First-principles data

We ran r2SCAN+U on LiAc₃Mn₂O₉ (No. 164) and found that its formation energy is -3.02 eV/atom.
When MgW4O12 (P-42m) is calculated with r2SCAN+U, the formation energy is -2.20 eV/atom.
When AuAs (No. 131) is calculated with DFT-r2SCAN, the formation energy is -0.03 eV/atom.
When La₃Ni₂Au₂ (No. 12) is calculated with DFT-r2SCAN, the formation energy is -0.64 eV/atom.
When NiRhIr (Imm2) is calculated with DFT-r2SCAN, the formation energy is 0.02 eV/atom.
We ran r2SCAN+rVV10 on Cs₂GdScSe₄ (No. 164) and found that its formation energy is -1.93 eV/atom.
When La₂NiPdGe₂ (No. 187) is calculated with DFT-r2SCAN, the formation energy is -0.86 eV/atom.
We ran DFT-r2SCAN on Ti₅MoRu₄ (No. 123) and found that its formation energy is -0.68 eV/atom.
When NpOBr₄ (No. 87) is calculated with r2SCAN+rVV10, the formation energy is -1.53 eV/atom.
When Sr4Ce3NpN8 (R-3m) is calculated with DFT-r2SCAN, the formation energy is -1.39 eV/atom.
We ran r2SCAN+U on FePdTeO6 (P42nm) and found that its formation energy is -1.13 eV/atom.
We ran r2SCAN+rVV10 on C₂₀H₁₃NO₂ (No. 4) and found that its formation energy is -0.06 eV/atom.
We ran r2SCAN+rVV10 on Ba₂ScMg₂Bi₄ (No. 12) and found that its formation energy is -0.85 eV/atom.
We ran r2SCAN+rVV10 on Cs₂PaI₆ (No. 225) and found that its formation energy is -1.51 eV/atom.
We ran r2SCAN+rVV10 on Ba₃Au₂Zn₂As₄ (No. 164) and found that its formation energy is -0.93 eV/atom.
We ran DFT-r2SCAN on Pd₂Al₅ (No. 15) and found that its formation energy is -0.53 eV/atom.
We ran DFT-r2SCAN on CuAgZn (No. 12) and found that its formation energy is 0.00 eV/atom.
When C₆H₈N₂O₃S (No. 14) is calculated with r2SCAN+rVV10, the formation energy is -0.40 eV/atom.
When BaAlPbH (No. 156) is calculated with r2SCAN+rVV10, the formation energy is -0.56 eV/atom.
We ran DFT-r2SCAN on CsGe₃TaO₉ (No. 188) and found that its formation energy is -2.22 eV/atom.
We ran r2SCAN+rVV10 on Rb₃CeAc₂Se₆ (No. 12) and found that its formation energy is -2.06 eV/atom.
When BPS₄ (No. 16) is calculated with r2SCAN+rVV10, the formation energy is -0.35 eV/atom.
When Ba₂ScUS₆ (No. 14) is calculated with r2SCAN+rVV10, the formation energy is -2.19 eV/atom.
When Cs₃Ca₂NpSe₆ (No. 12) is calculated with r2SCAN+rVV10, the formation energy is -1.75 eV/atom.